DFT results

We ran PBEsol + defect scattering theory on ScSi (space group Cmcm) (remark: not checked against measurements; this defect holds the excess only above a site fraction of about 3e-03 at 400 °C) and found that its Δρ0 per at.% excess Sc, Sc_Si antisite-compensated, dilute limit is 76.7 uOhm cm.

We ran PBEsol + defect scattering theory on ScAl3 (space group #221) (remark: not checked against measurements; this defect holds the excess only above a site fraction of about 3e-09 at 400 °C) and found that its Δρ0 per at.% excess Sc, Sc_Al antisite-compensated, dilute limit is 16.2 uOhm cm.